First-principles data

- a free-standing (112) film of 8 cation layers cut from tetragonal (P42/nmc) ZrO2, indexed on a 3.6 × 3.6 × 5.2 Å cell, with 1 H2O taken up on each face per 37 Å² cell: r²SCAN+rVV10 (remark: not checked against measurements; it may have no barrier to the lower form; only metastable) bulk-referenced out-of-plane strain between cation planes 1 and 2 (labeled from the surface, two-face average) -7.8 %, bulk-referenced out-of-plane strain between cation planes 2 and 3 (labeled from the surface, two-face average) 3.8 %, bulk-referenced out-of-plane strain between cation planes 3 and 4 (labeled from the surface, two-face average) 0.3 %, bulk-referenced out-of-plane strain between cation planes 4 and 5 (labeled from the surface, two-face average) -0.8 %
- free-standing (101) slab of polar orthorhombic (Pca21) Hf0.5Zr0.5O2 with 8 cation layers, polar axis c, Hf and Zr in alternate planes, in-plane lattice relaxed, with areas as cut, with 1 × (OH⁻ added on the positive face and H⁺ added on the negative face) per 37 Å² cell: r²SCAN+rVV10 (remark: not checked against measurements) percentage change from bulk in the separation of cation layers 1 and 2 (labelled from the positively polarised face) -9.1 %, percentage change from bulk in the separation of cation layers 2 and 3 (labelled from the positively polarised face) 1.4 %, percentage change from bulk in the separation of cation layers 3 and 4 (labelled from the positively polarised face) 0.2 %, percentage change from bulk in the separation of cation layers 4 and 5 (labelled from the positively polarised face) 1.8 %, percentage change from bulk in the separation of cation layers 5 and 6 (labelled from the positively polarised face) -1.3 %, percentage change from bulk in the separation of cation layers 6 and 7 (labelled from the positively polarised face) 6.1 %
- a free-standing (100) film of 5 cation layers cut from monoclinic (P21/c) HfO2, bare: r²SCAN+rVV10 (remark: this method missed its lab check) relative change in interlayer spacing from the bulk value for cation layers 1 and 2 (layer 1 at the face with the higher vacuum level) -2.3 %, relative change in interlayer spacing from the bulk value for cation layers 2 and 3 (layer 1 at the face with the higher vacuum level) 0.1 %, relative change in interlayer spacing from the bulk value for cation layers 3 and 4 (layer 1 at the face with the higher vacuum level) -1.6 %, relative change in interlayer spacing from the bulk value for cation layers 4 and 5 (layer 1 at the face with the higher vacuum level) -1.7 %